First-principles data

We ran HSE06 on SnSe2O6 [P2_1/c] (under biaxial strain of +1.2% in the (100) plane) and found that its calculated minimum direct energy gap is 5.212 eV, its E_strained − E_unstrained is 0.538 meV per atom and its ⟨σ∥⟩ (tension positive) is 0.490 GPa.
We ran GW (G₀W₀@HSE06) on LiO2Cl [Cmcm] and found that its calculated minimum direct energy gap is 7.791 eV.
We ran r²SCAN+D4 on ordered AlTe0.75Se0.25At [P1] and found that its calculated minimum direct energy gap is 1.630 eV.
When Pb3CdTe4 [Cmmm] is calculated with HSE06 (remark: doubtful: the gap is so narrow that the bands may be crossed or inverted), the calculated minimum direct energy gap is 1.014 eV.
We ran HSE06 on Na2GeTeO6 [R-3] (constrained to the Na2TiTeO6 lattice) and found that its calculated minimum direct energy gap is 1.974 eV.
When Cu2CdSnSe3Te [Cm] (-1% biaxial strain in the (010) plane) is calculated with r²SCAN0, the calculated minimum direct energy gap is 1.436 eV.
We ran PBEsol on ordered CdS0.25Se0.75 [Pm] (under biaxial strain of -1.6% in the (001) plane) and found that its calculated minimum direct energy gap is 0.596 eV.
We ran HSE06 on Lu2SSeH2 [P-3m1] and found that its calculated minimum direct energy gap is 2.809 eV.
When Mg2ZnO3 [Immm] (+0.8% uniaxial strain along [001]) is calculated with HSE06, the calculated minimum direct energy gap is 5.277 eV.
When YAlN2 [P2/m] (constrained to the ScAlN2 lattice) is calculated with HISS, the calculated minimum direct energy gap is 1.832 eV.
We ran HSE06 on CsAuCdSe2 [Cmme] (-0.75% biaxial strain in the (001) plane) and found that its calculated minimum direct energy gap is 3.068 eV.
When Ca2BN2Br [R-3m] (constrained to the Ca2BN2Cl lattice) is calculated with PBEsol+D3(BJ), the calculated minimum direct energy gap is 3.410 eV.